Relaxed structures from a DFT study of an O vacancy near the interface of orthorhombic HfO2(100) on amorphous Al2O3

They can include metastable forms and reference structures, such as a clean host or a free molecule. Learned potentials proposed many of the starting structures, and made any amorphous part.

A periodic cell (Al54Hf50O180, charge -2), relaxed in r2SCAN:
284
Lattice="11.2608 0 0 0.0512 11.2991 0 0 0 24.4026" pbc="T T T"
O 7.119 3.932 0.032
O 6.142 1.581 0.089
O 7.491 8.694 0.102
O 1.326 3.456 0.189
O 8.632 6.109 0.169
O 3.728 8.068 0.158
O 9.994 10.109 0.245
O 4.703 4.451 0.263
O 8.987 2.183 0.53
O 11.128 6.532 0.55
O 2.225 11.084 0.556
Hf 6.448 11.058 0.903
Hf 2.012 1.738 1.134
Hf 8.855 4.248 1.136
Hf 4.194 6.341 1.079
Hf 11.095 8.46 1.158
Hf 1.08 5.124 1.417
Hf 3.458 9.706 1.382
Hf 9.905 0.59 1.496
Hf 5.575 3.026 1.485
Hf 7.567 7.219 1.481
O 3.844 1.842 1.914
O 1.59 8.537 2.023
O 8.208 10.844 1.999
O 10.619 4.055 2.092
O 5.965 6.158 2.238
O 9.477 7.919 2.387
O 0.494 1.132 2.45
O 2.84 5.637 2.535
O 5.178 10.219 2.485
O 7.352 3.417 2.564
O 6.118 1.225 2.713
O 3.943 7.959 2.743
O 1.672 3.392 2.776
O 8.387 5.662 2.785
O 10.653 10.188 2.76
O 7.142 8.494 3.147
O 9.43 1.721 3.226
O 0.455 6.321 3.18
O 2.747 10.841 3.181
O 4.928 3.956 3.252
Hf 8.84 9.635 3.645
Hf 4.391 0.644 3.713
Hf 11.144 2.879 3.74
Hf 2.166 7.428 3.729
Hf 6.633 5.123 3.85
Hf 9.896 6.346 4.048
Hf 0.898 10.852 4.046
Hf 7.59 1.825 4.062
Hf 3.1 4.087 4.104
Hf 5.363 8.633 4.088
O 3.21 2.013 4.648
O 0.983 8.813 4.638
O 7.732 11.049 4.642
O 9.994 4.296 4.668
O 5.482 6.579 4.717
O 0.212 1.284 5.098
O 2.451 5.832 5.125
O 9.222 8.077 5.072
O 4.72 10.368 5.142
O 6.953 3.53 5.183
O 5.822 1.299 5.361
O 1.334 3.548 5.386
O 8.1 5.809 5.37
O 3.581 8.102 5.362
O 10.356 10.341 5.361
O 8.841 2.019 5.843
O 11.091 6.546 5.839
O 6.615 8.818 5.845
O 4.344 4.281 5.867
O 2.103 11.041 5.853
Hf 10.995 8.605 6.348
Hf 1.98 1.789 6.371
Hf 8.748 4.071 6.388
Hf 4.241 6.349 6.38
Hf 6.524 10.863 6.369
Hf 9.989 0.602 6.684
Hf 5.51 2.862 6.726
Hf 0.998 5.13 6.701
Hf 7.773 7.391 6.696
Hf 3.29 9.658 6.723
O 3.799 1.685 7.297
O 10.567 3.956 7.299
O 6.084 6.221 7.26
O 1.556 8.526 7.281
O 8.326 10.763 7.301
O 0.497 1.111 7.716
O 2.767 5.638 7.704
O 9.537 7.925 7.745
O 7.281 3.396 7.761
O 5.083 10.158 7.801
O 6.164 1.133 8.01
O 1.645 3.363 8.023
O 8.455 5.638 7.971
O 3.925 7.911 7.977
O 10.661 10.15 7.977
O 9.408 1.733 8.486
O 4.927 3.945 8.497
O 0.42 6.24 8.465
O 7.194 8.459 8.474
O 2.726 10.739 8.509
Hf 4.408 0.572 9.018
Hf 11.097 2.846 9.013
Hf 6.629 5.133 8.989
Hf 2.147 7.354 8.977
Hf 8.863 9.672 9.035
Hf 3.115 3.996 9.338
Hf 9.874 6.361 9.332
Hf 0.858 10.762 9.272
Hf 7.606 1.833 9.398
Hf 5.397 8.542 9.383
O 5.369 6.493 9.821
O 3.205 1.945 9.915
O 0.946 8.749 9.899
O 10.04 4.322 9.984
O 7.704 11.096 9.954
O 2.454 5.715 10.217
O 0.209 1.182 10.279
O 6.98 3.564 10.353
O 9.272 8.085 10.391
O 8.04 5.85 10.521
O 4.741 10.302 10.496
O 3.525 8.033 10.634
O 10.283 10.381 10.583
O 5.734 1.327 10.675
O 1.316 3.456 10.686
O 6.732 8.841 11.023
O 8.852 2.009 11.161
O 4.342 4.225 11.216
O 11.069 6.575 11.186
O 2.11 10.87 11.18
Hf 1.892 1.547 11.482
Hf 8.601 4.142 11.63
Hf 4.098 6.259 11.601
Hf 11.022 8.702 11.616
Hf 6.507 10.813 11.676
Hf 0.803 5.014 11.878
Hf 7.852 7.378 11.943
Hf 9.99 0.601 12.137
Hf 3.403 9.509 12.096
Hf 5.349 2.732 12.165
O 5.892 6.765 12.346
O 10.399 4.069 12.638
O 3.42 1.96 12.713
O 2.362 5.91 12.689
O 8.406 10.628 12.669
O 1.502 8.492 12.751
O 0.421 1.617 12.898
O 7.105 3.376 12.95
O 8.309 5.673 13.084
O 9.641 8.046 13.082
O 11.071 10.299 13.063
O 6.103 0.926 13.168
O 5.206 9.788 13.176
O 3.817 7.687 13.404
O 1.358 3.886 13.827
O 7.359 8.213 13.813
O 9.415 1.907 13.897
Al 10.944 2.938 13.928
Al 5.616 7.739 13.901
O 2.855 10.407 13.877
Al 2.106 7.128 14.013
Al 2.878 2.905 14.114
O 4.41 3.774 14.114
Al 8.631 9.47 14.055
Al 1.187 9.871 14.157
Al 7.91 2.68 14.338
O 0.301 6.33 14.43
Al 7.662 5.675 14.731
Al 10.121 7.307 14.7
Al 6.343 0.322 14.801
O 5.912 6.032 14.794
Al 4.181 9.909 15.006
Al 4.444 5.137 15.194
O 1.58 8.389 15.248
O 7.719 10.499 15.232
O 2.741 5.797 15.297
O 9.985 9.006 15.342
O 8.101 4.084 15.4
Al 0.977 4.934 15.379
O 6.956 1.796 15.464
O 2.228 2.162 15.466
O 5.235 8.483 15.496
O 10.787 3.814 15.574
O 0.73 10.944 15.574
O 8.863 6.575 15.707
O 4.96 0.001 15.777
Al 1.545 0.962 16.426
O 3.21 9.896 16.516
Al 10.931 9.932 16.538
Al 9.355 3.892 16.673
O 4.382 4.853 16.947
Al 2.182 8.602 16.92
Al 8.109 10.254 16.944
Al 6.021 8.115 17.048
Al 7.265 1.955 17.167
O 1.163 5.222 17.2
O 9.005 2.261 17.322
O 7.77 8.58 17.316
O 6.575 6.416 17.424
O 9.716 10.826 17.39
Al 2.901 5.658 17.522
Al 4.27 11.004 17.481
Al 8.491 6.834 17.641
O 7.151 0.266 17.715
O 2.712 0.707 17.723
O 0.357 1.444 17.662
O 0.684 9.133 17.745
O 3.08 7.378 17.758
O 6.366 3.178 17.877
Al 5.878 4.818 17.906
O 8.933 5.027 17.955
O 5.277 9.417 17.975
O 10.266 7.123 18.179
Al 10.01 1.099 18.327
Al 0.194 5.844 18.564
O 4.954 0.363 19.001
Al 1.54 1.128 19.039
Al 11.254 8.332 19.243
O 3.061 5.364 19.321
Al 6.756 0.141 19.455
O 1.173 7.008 19.462
O 1.62 2.881 19.678
O 5.769 4.918 19.66
O 7.932 6.737 19.69
Al 4.905 9.238 19.68
O 0.308 11.159 19.734
O 8.698 0.251 19.803
O 10.122 2.162 19.814
O 10.782 4.748 19.753
Al 3 7.273 19.835
O 4.939 7.483 19.847
Al 8.968 5.104 19.934
O 3.121 9.22 19.935
O 9.686 8.85 20.011
Al 2.994 3.887 20.235
O 2.62 0.551 20.302
O 4.369 2.825 20.312
O 8.01 3.693 20.29
Al 6.24 6.44 20.324
O 6.727 1.61 20.441
Al 0.067 3.23 20.425
Al 4.259 1.076 20.463
Al 6.17 3.357 20.476
O 6.285 10.084 20.462
Al 10.067 10.526 20.519
Al 8.522 1.996 20.63
Al 1.843 10.333 20.803
O 0.688 8.949 20.925
Al 8.888 7.629 21.116
O 9.279 5.929 21.555
O 2.993 7.189 21.811
O 2.506 4.289 21.931
O 4.605 0.304 22.018
O 6.339 6.19 22.048
O 7.721 8.566 22.003
O 0.21 2.804 22.127
Al 5.953 10.404 22.21
O 9.931 10.569 22.249
O 6.139 3.498 22.28
O 1.439 11.151 22.347
O 8.685 2.079 22.404
Al 0.338 8.063 22.394
O 0.495 6.306 22.452
O 5.263 8.79 22.476
Al 2.166 5.89 22.659
O 9.877 7.952 22.836
Al 1.78 2.998 22.942
Al 3.546 8.669 22.86
Al 6.543 7.737 23.06
Al 3.096 11.255 23.194
Al 7.2 2.47 23.346
Al 10.038 6.009 23.28
Al 8.71 9.553 23.291
O 7.268 10.851 23.327
Al 10.148 2.486 23.42
Al 6.027 4.955 23.395
Al 0.092 10.743 23.397
O 2.812 1.747 23.533
O 10.011 4.237 23.784
O 0.787 9.024 23.778
O 11.106 1.088 24.198
O 5.97 6.627 24.325
O 2.459 5.818 24.378

A periodic cell (Al54Hf50O180, charge -2), relaxed in r2SCAN:
284
Lattice="11.2608 0 0 0.0512 11.2991 0 0 0 24.4026" pbc="T T T"
O 6.153 1.615 0.11
O 7.097 3.979 0.053
O 3.612 8.191 0.114
O 7.495 8.645 0.082
O 1.409 3.35 0.232
O 4.66 4.464 0.168
O 8.585 6.102 0.158
O 10.024 10.014 0.346
O 8.885 2.176 0.455
O 11.07 6.393 0.487
O 1.7 10.875 0.549
Hf 4.123 6.386 1.023
Hf 6.373 11.113 0.969
Hf 11.018 8.261 1.144
Hf 1.981 1.538 1.197
Hf 8.833 4.258 1.155
Hf 1.083 5.025 1.443
Hf 9.834 0.613 1.508
Hf 5.536 3.127 1.464
Hf 7.499 7.191 1.501
Hf 3.148 9.662 1.599
O 3.863 1.96 1.81
O 8.122 10.864 1.932
O 1.506 8.414 1.96
O 10.596 4.012 2.068
O 5.952 5.995 2.147
O 0.328 1.234 2.388
O 9.413 7.915 2.39
O 5.026 10.246 2.403
O 2.819 5.594 2.514
O 7.339 3.419 2.571
O 4.014 7.802 2.59
O 6.091 1.22 2.689
O 1.636 3.371 2.828
O 8.367 5.671 2.79
O 10.56 10.245 2.819
O 2.523 0.11 2.878
O 0.398 6.334 3.116
O 7.036 8.52 3.082
O 9.345 1.728 3.206
O 4.913 3.917 3.297
Hf 4.345 0.741 3.661
Hf 11.106 2.835 3.748
Hf 2.181 7.499 3.721
Hf 8.782 9.619 3.652
Hf 6.595 5.128 3.862
Hf 5.215 8.682 4.032
Hf 0.93 10.698 4.035
Hf 7.545 1.859 4.071
Hf 3.066 4.12 4.109
Hf 9.888 6.339 4.062
O 0.808 8.702 4.635
O 7.702 11.061 4.611
O 3.231 2.068 4.683
O 9.952 4.292 4.652
O 5.437 6.585 4.675
O 0.205 1.254 5.083
O 2.408 5.855 5.138
O 9.15 8.085 5.065
O 4.667 10.444 5.092
O 6.928 3.55 5.199
O 5.81 1.326 5.355
O 1.302 3.548 5.401
O 8.064 5.817 5.377
O 3.578 8.088 5.379
O 10.325 10.323 5.396
O 8.827 2.028 5.83
O 6.545 8.837 5.802
O 2.096 11.02 5.793
O 4.321 4.304 5.879
O 11.012 6.512 5.865
Hf 1.946 1.786 6.341
Hf 6.493 10.87 6.334
Hf 8.728 4.086 6.382
Hf 4.223 6.347 6.374
Hf 10.945 8.59 6.371
Hf 9.976 0.6 6.66
Hf 5.478 2.87 6.723
Hf 0.981 5.136 6.697
Hf 7.716 7.415 6.666
Hf 3.277 9.664 6.705
O 3.768 1.686 7.294
O 10.543 3.96 7.303
O 6.058 6.233 7.256
O 1.534 8.539 7.269
O 8.29 10.768 7.286
O 0.482 1.104 7.708
O 2.749 5.647 7.718
O 9.479 7.93 7.746
O 7.257 3.401 7.762
O 5.057 10.172 7.779
O 6.138 1.145 8.008
O 1.622 3.369 8.025
O 8.427 5.643 7.971
O 3.9 7.925 7.979
O 10.627 10.155 7.995
O 9.389 1.736 8.484
O 4.905 3.951 8.504
O 0.397 6.265 8.463
O 7.155 8.48 8.459
O 2.701 10.746 8.49
Hf 4.384 0.582 9.001
Hf 11.073 2.85 9.003
Hf 6.61 5.137 8.984
Hf 2.126 7.365 8.968
Hf 8.831 9.682 9.022
Hf 3.088 4.01 9.331
Hf 9.845 6.369 9.317
Hf 0.835 10.773 9.264
Hf 7.585 1.846 9.383
Hf 5.37 8.551 9.373
O 5.349 6.502 9.819
O 3.192 1.957 9.913
O 0.935 8.762 9.901
O 10.027 4.332 9.984
O 7.689 11.111 9.95
O 2.429 5.728 10.228
O 0.195 1.191 10.282
O 6.968 3.573 10.356
O 9.259 8.094 10.388
O 8.024 5.857 10.521
O 4.725 10.309 10.489
O 3.506 8.041 10.638
O 10.269 10.388 10.59
O 5.717 1.335 10.672
O 1.304 3.466 10.69
O 6.72 8.849 11.02
O 8.842 2.021 11.162
O 4.327 4.235 11.222
O 11.057 6.585 11.187
O 2.098 10.878 11.179
Hf 1.887 1.56 11.477
Hf 8.601 4.147 11.622
Hf 4.086 6.266 11.597
Hf 11.014 8.712 11.609
Hf 6.499 10.824 11.662
Hf 0.799 5.031 11.871
Hf 7.845 7.387 11.932
Hf 9.986 0.609 12.12
Hf 3.391 9.523 12.085
Hf 5.342 2.741 12.155
O 5.887 6.767 12.339
O 10.406 4.08 12.642
O 3.417 1.952 12.717
O 2.359 5.901 12.708
O 8.398 10.633 12.657
O 1.491 8.499 12.761
O 0.417 1.617 12.898
O 7.096 3.395 12.95
O 8.318 5.684 13.081
O 9.642 8.055 13.088
O 11.056 10.305 13.078
O 6.109 0.935 13.163
O 5.198 9.798 13.18
O 3.811 7.69 13.4
O 7.36 8.218 13.811
O 9.412 1.92 13.897
Al 10.943 2.938 13.924
O 1.373 3.856 13.867
Al 5.613 7.745 13.881
O 2.851 10.412 13.876
Al 2.106 7.136 14.015
Al 8.647 9.475 14.034
Al 2.888 2.866 14.144
O 4.411 3.758 14.124
Al 1.184 9.879 14.157
Al 7.907 2.695 14.327
O 0.311 6.331 14.435
Al 7.668 5.685 14.721
Al 10.131 7.313 14.695
Al 6.362 0.325 14.786
O 5.917 6.037 14.791
Al 4.195 9.92 14.981
Al 4.457 5.13 15.184
O 7.744 10.505 15.22
O 2.753 5.796 15.322
O 1.582 8.392 15.262
O 8.099 4.094 15.403
Al 0.982 4.93 15.376
O 9.999 9.007 15.357
O 6.971 1.796 15.458
O 2.301 2.106 15.521
O 5.237 8.482 15.474
O 10.791 3.816 15.577
O 0.754 10.944 15.595
O 8.88 6.572 15.708
O 5.038 11.298 15.778
Al 1.607 0.914 16.489
O 3.222 9.913 16.505
Al 10.96 9.923 16.549
Al 9.363 3.917 16.661
O 4.409 4.848 16.941
Al 2.208 8.608 16.921
Al 8.152 10.251 16.919
Al 6.066 8.102 16.992
Al 7.291 1.966 17.152
O 1.167 5.213 17.202
O 9.033 2.278 17.311
O 7.806 8.58 17.294
O 6.608 6.414 17.417
O 9.749 10.827 17.404
Al 2.912 5.642 17.484
Al 4.313 10.982 17.477
Al 8.523 6.848 17.632
O 7.21 0.273 17.704
O 0.415 1.365 17.739
O 3.103 7.364 17.747
O 2.764 0.669 17.819
O 0.724 9.156 17.776
O 6.398 3.188 17.864
Al 5.899 4.821 17.901
O 5.32 9.4 17.911
O 8.983 5.05 17.962
O 10.29 7.15 18.202
Al 10.024 1.123 18.299
Al 0.207 5.847 18.562
O 4.996 0.287 19.033
Al 1.61 1.108 19.141
O 3.1 5.343 19.306
Al 0.042 8.334 19.265
Al 6.838 0.126 19.425
O 1.212 6.998 19.448
Al 4.985 9.229 19.608
O 1.672 2.872 19.698
O 5.814 4.915 19.664
O 7.954 6.782 19.687
O 10.178 2.164 19.792
O 10.819 4.759 19.776
Al 3.049 7.241 19.767
O 4.98 7.478 19.84
O 3.206 9.195 19.836
O 8.799 0.225 19.857
Al 9.006 5.128 19.938
O 0.493 11.156 19.932
O 9.772 8.87 20.098
O 6.799 1.619 20.35
O 4.431 2.816 20.335
O 8.069 3.705 20.276
Al 3.047 3.875 20.251
Al 6.279 6.44 20.317
O 6.422 10.003 20.347
Al 0.112 3.235 20.431
O 2.696 0.578 20.484
Al 4.375 1.065 20.496
Al 6.24 3.36 20.486
Al 8.576 2.004 20.609
Al 10.2 10.549 20.628
Al 2.053 10.236 20.768
O 0.812 8.93 20.939
Al 8.865 7.669 21.134
O 9.258 5.957 21.552
O 3.011 7.161 21.786
O 4.958 0.296 21.994
O 2.535 4.26 21.952
O 6.389 6.237 22.05
O 7.704 8.691 22.011
O 0.261 2.77 22.127
Al 6.283 10.288 22.109
O 6.232 3.494 22.283
O 8.718 2.051 22.365
O 0.463 6.293 22.386
Al 0.274 8.048 22.351
O 2.775 10.104 22.434
O 10.205 10.528 22.367
O 5.258 8.87 22.51
Al 2.127 5.871 22.64
Al 3.551 8.55 22.813
O 9.825 7.943 22.854
Al 1.827 2.94 22.977
Al 6.551 7.765 23.089
Al 10.012 5.961 23.278
Al 3.735 0.071 23.352
O 2.74 1.54 23.447
Al 7.311 2.476 23.43
Al 10.157 2.457 23.389
Al 6.023 4.963 23.382
Al 8.791 9.556 23.385
O 7.393 10.858 23.388
O 9.98 4.198 23.753
O 0.798 8.872 23.764
Al 0.243 10.622 23.777
O 11.054 1.069 24.156
O 5.875 6.678 24.299
O 2.399 5.833 24.362

A periodic cell (Al54Hf50O180, charge +2), relaxed in HSE06:
284
Lattice="11.2608 0 0 0.0512 11.2991 0 0 0 24.4026" pbc="T T T"
O 6.226 1.528 0.088
O 3.637 8.19 0.072
O 1.342 3.488 0.154
O 8.576 6.162 0.179
O 7.419 8.827 0.195
O 4.756 4.515 0.298
O 9.882 10.225 0.314
O 2.818 11.193 0.266
O 9.149 2.236 0.532
O 11.129 6.502 0.606
Hf 2.054 1.774 1.032
Hf 6.682 11.007 0.957
Hf 8.875 4.293 1.128
Hf 4.184 6.386 1.066
Hf 10.95 8.42 1.1
Hf 5.612 3.002 1.472
Hf 1.109 5.129 1.455
Hf 7.545 7.271 1.543
Hf 3.148 9.606 1.474
Hf 9.978 0.699 1.579
O 3.848 1.93 1.827
O 5.037 10.323 1.819
O 1.466 8.537 2.02
O 10.633 4.093 2.098
O 8.266 11.032 2.087
O 0.595 1.149 2.366
O 5.916 6.361 2.355
O 9.443 7.972 2.386
O 7.379 3.419 2.535
O 2.875 5.677 2.526
O 6.119 1.198 2.711
O 1.701 3.424 2.74
O 8.366 5.698 2.778
O 3.866 8.048 2.759
O 10.645 10.245 2.784
O 7.113 8.697 3.082
O 2.699 10.861 3.078
O 9.492 1.786 3.245
O 4.966 3.983 3.203
O 0.469 6.299 3.207
Hf 4.381 0.627 3.657
Hf 8.898 9.646 3.738
Hf 11.2 2.912 3.763
Hf 2.142 7.379 3.813
Hf 6.655 5.074 3.852
Hf 7.616 1.796 4.087
Hf 3.144 4.062 4.108
Hf 9.914 6.291 4.104
Hf 5.418 8.404 4.135
Hf 0.891 10.835 4.098
O 3.247 1.99 4.589
O 10.029 4.293 4.688
O 1.021 8.816 4.672
O 7.814 11.075 4.675
O 5.498 6.481 4.8
O 4.837 10.277 4.859
O 0.237 1.269 5.061
O 2.465 5.796 5.13
O 9.24 8.055 5.063
O 6.959 3.497 5.165
O 5.819 1.254 5.343
O 1.369 3.519 5.372
O 8.114 5.775 5.375
O 3.615 8.034 5.403
O 10.384 10.312 5.378
O 8.853 2.013 5.834
O 11.115 6.535 5.841
O 6.651 8.764 5.815
O 2.186 11.034 5.795
O 4.341 4.232 5.859
Hf 6.509 10.812 6.342
Hf 1.978 1.763 6.382
Hf 8.737 4.036 6.425
Hf 10.978 8.571 6.4
Hf 4.226 6.279 6.463
Hf 9.948 0.576 6.72
Hf 5.499 2.806 6.742
Hf 0.982 5.082 6.737
Hf 7.764 7.337 6.749
Hf 3.236 9.59 6.746
O 3.788 1.669 7.289
O 10.564 3.931 7.301
O 6.079 6.206 7.299
O 1.54 8.508 7.306
O 8.302 10.738 7.301
O 0.487 1.074 7.681
O 2.741 5.595 7.727
O 5.029 10.137 7.694
O 7.263 3.361 7.753
O 9.523 7.888 7.756
O 6.144 1.09 8.006
O 1.631 3.327 8.026
O 8.443 5.601 7.984
O 3.893 7.87 8.011
O 10.632 10.122 7.992
O 9.396 1.708 8.476
O 4.911 3.923 8.485
O 0.407 6.215 8.462
O 7.171 8.452 8.462
O 2.702 10.71 8.487
Hf 4.387 0.523 9.015
Hf 11.089 2.807 9.029
Hf 6.619 5.081 9.017
Hf 2.123 7.307 9.024
Hf 8.84 9.639 9.064
Hf 0.845 10.723 9.291
Hf 7.59 1.785 9.413
Hf 3.112 3.94 9.37
Hf 9.868 6.316 9.365
Hf 5.387 8.474 9.406
O 5.363 6.451 9.842
O 3.199 1.899 9.921
O 0.935 8.721 9.915
O 10.046 4.291 9.992
O 7.7 11.067 9.969
O 2.443 5.67 10.243
O 0.215 1.153 10.26
O 6.992 3.522 10.343
O 9.264 8.051 10.402
O 8.04 5.812 10.533
O 4.734 10.249 10.458
O 10.276 10.354 10.601
O 5.721 1.285 10.682
O 1.314 3.418 10.698
O 3.512 7.982 10.651
O 6.735 8.811 11.015
O 8.854 1.978 11.155
O 4.338 4.183 11.212
O 11.075 6.548 11.184
O 2.096 10.839 11.172
Hf 1.867 1.515 11.5
Hf 8.594 4.095 11.64
Hf 4.08 6.214 11.626
Hf 11.005 8.677 11.634
Hf 6.483 10.775 11.68
Hf 0.798 4.984 11.887
Hf 7.836 7.343 11.953
Hf 3.366 9.467 12.095
Hf 9.954 0.566 12.161
Hf 5.312 2.683 12.19
O 5.874 6.759 12.344
O 10.4 4.055 12.644
O 3.391 1.924 12.735
O 2.353 5.852 12.732
O 8.379 10.599 12.684
O 1.484 8.466 12.765
O 0.382 1.589 12.9
O 7.078 3.347 12.943
O 8.298 5.643 13.083
O 9.625 8.026 13.097
O 11.049 10.27 13.088
O 6.081 0.89 13.18
O 5.177 9.745 13.156
O 3.786 7.652 13.403
O 7.349 8.174 13.839
O 9.374 1.912 13.909
Al 10.912 2.915 13.931
O 1.349 3.814 13.899
Al 5.585 7.744 13.877
O 2.835 10.383 13.874
Al 2.084 7.11 14.02
O 4.391 3.74 14.106
Al 8.61 9.447 14.066
Al 2.872 2.838 14.166
Al 1.17 9.859 14.171
Al 7.871 2.688 14.348
O 0.301 6.317 14.434
Al 7.629 5.696 14.708
Al 10.126 7.303 14.696
Al 6.335 0.323 14.813
O 5.884 6.038 14.784
Al 4.162 9.907 14.989
Al 4.446 5.107 15.167
O 7.711 10.504 15.243
O 1.555 8.376 15.263
O 8.018 4.103 15.413
Al 0.939 4.91 15.375
O 2.734 5.763 15.352
O 9.961 8.994 15.37
O 6.907 1.812 15.485
O 2.338 2.058 15.547
O 5.2 8.481 15.47
O 10.739 3.82 15.571
O 0.735 10.926 15.614
O 8.88 6.54 15.707
O 5.006 11.283 15.788
Al 1.63 0.873 16.501
O 3.172 9.93 16.513
Al 10.911 9.928 16.549
Al 9.309 3.962 16.631
O 4.411 4.822 16.921
Al 2.158 8.617 16.917
Al 8.105 10.265 16.942
Al 6.053 8.101 16.967
Al 7.239 1.989 17.172
O 1.124 5.212 17.194
O 8.986 2.314 17.265
O 7.792 8.577 17.296
Al 2.889 5.641 17.39
O 6.585 6.416 17.389
O 9.712 10.859 17.419
Al 4.29 10.965 17.47
Al 8.488 6.827 17.566
O 7.161 0.294 17.74
O 0.426 1.379 17.731
O 3.062 7.362 17.713
O 0.656 9.134 17.778
O 2.759 0.659 17.88
Al 5.883 4.826 17.891
O 5.326 9.408 17.888
O 6.378 3.169 18.016
O 8.897 5.042 17.969
Al 10.016 1.199 18.184
O 10.227 7.103 18.261
Al 0.204 5.841 18.568
O 4.944 0.181 19.109
Al 1.585 1.123 19.155
O 3.061 5.362 19.229
Al 11.246 8.305 19.259
Al 6.822 0.118 19.468
O 1.18 7.01 19.462
Al 4.931 9.3 19.568
O 1.621 2.869 19.721
O 5.735 4.949 19.654
O 7.834 6.75 19.682
Al 3.021 7.25 19.66
O 3.13 9.207 19.725
O 10.104 2.129 19.752
O 10.763 4.759 19.764
O 8.674 0.235 19.911
Al 8.969 5.156 19.921
O 4.927 7.548 19.856
O 0.466 11.161 19.93
O 9.697 8.91 20.016
Al 2.993 3.923 20.193
O 4.361 2.837 20.288
O 8.035 3.732 20.339
Al 6.165 6.453 20.337
O 6.703 1.613 20.432
Al 0.029 3.225 20.365
Al 6.178 3.381 20.401
O 6.387 9.992 20.425
Al 4.343 1.104 20.482
Al 10.114 10.576 20.51
O 2.653 0.58 20.577
Al 8.518 2.007 20.626
Al 1.975 10.19 20.662
Al 8.745 7.697 20.897
O 0.698 8.95 20.971
O 9.337 6.164 21.538
O 3.037 7.203 21.753
O 2.428 4.408 21.857
O 4.826 0.369 22.089
O 0.134 2.835 22.08
O 6.285 6.271 22.078
O 7.81 8.552 22.092
Al 6.165 10.412 22.119
O 6.107 3.543 22.24
O 9.994 10.537 22.248
O 2.773 10.016 22.291
O 8.669 2.084 22.409
O 0.485 6.484 22.522
Al 0.281 8.22 22.496
Al 2.135 5.982 22.635
O 5.304 8.963 22.65
Al 3.611 8.537 22.742
Al 1.679 3.162 22.859
Al 3.258 0.257 22.963
Al 6.562 7.775 23.118
O 2.693 1.855 23.254
Al 7.143 2.485 23.271
Al 10.02 6.112 23.327
O 9.957 8.074 23.349
O 7.371 10.868 23.3
Al 10.128 2.566 23.397
Al 6.041 4.98 23.401
Al 8.718 9.539 23.369
Al 11.123 10.754 23.548
O 9.994 4.321 23.74
O 0.842 9.305 23.815
O 0.005 1.083 24.128
O 7.144 3.911 24.397
O 2.482 5.863 24.354
O 5.97 6.688 24.372
